Calculated properties

crystal, symmetry, case, functional, remark, result
cubic InAs, F4̄3m, "point defect Y_In, defect conc. 1E20/cm³, charge 0", r2SCAN + T-matrix and Boltzmann transport, this method missed its lab check; the host's gap nearly or wholly closes in this functional, reduction in lattice thermal conductivity at 300 K 44 %; additional thermal resistivity at 300 K 32 m K/kW
conversion of [SnF₂(OH)₄]²⁻ and HF to [SnF₃(OH)₃]²⁻ and H₂O in the aqueous phase, -, -, r2SCAN-D4/SMD//B3LYP-D4 with 12 explicit outer waters, "not checked against measurements, and ωB97M-V/SMD's mean absolute error on binding constants is 1.8 log units", logarithm of the equilibrium constant (log_10 K) at 25 °C 4.6